Calculated properties

Au2 Cu1 Ti3 in P21/m, no. 11
functional: r²SCAN
shear modulus: 54 GPa
Young's modulus: 143 GPa

Au4 Mg7 Pt23 in Cmmm, no. 65
functional: r²SCAN
bulk modulus: 199 GPa

1T'-TaTe2 in C2/m
functional: r2SCAN+D4
barrier to sliding: 3.17 meV/Å²
barrier to sliding, at the harder gap if there are two: 3.17 meV/Å²

Na3Bi2O6 in P2
functional: r²SCAN
density: 6.04 g/cm³
energy above competing phases: 49 meV/atom
cohesive energy: 3.62 eV/atom

O7 Pb1 V2 in P21/c, no. 14
functional: r2SCAN+U
density: 3.73 g/cm³

Ge10 Si9 W10 in C2/m, no. 12
functional: r²SCAN
formation energy: -0.08 eV/atom

Ba4 Cu5 Nd2 O14 Ta1 in P4/mbm, no. 127
functional: r2SCAN, Reuss's bound at 300 K
Reuss bulk modulus at 300 K by r2SCAN: 98.4 GPa

Ca3MgS4 in Pm-3m, (110) surface
functional: r2SCAN+rVV10
surface energy: 0.85 J/m2